compound; space group; case; method; remark; spin polarisation near the Fermi level [%]
L10 NiFe; P4/mmm; (110) surface, 14.0 Å film; PBEsol; doubtful; -44.73